| compound | system | functional | remark | stable charge state in the p-type limit (EF at the top of the 4H-SiC valence band) [e] | q(EF = EC), 4H-SiC [e] |
|---|---|---|---|---|---|
| one Si atom replacing C in the vicinity of the SiO2/4H-SiC(11-20) interface | 4H-SiC region, 3.7 Å from interface no. 2, 4 Si in the site's first coordination shell | TASK | one site in one model; shallow levels aren't counted; includes a wider rearrangement of the stack; its depth differs with its charge | 4 | 0.00 |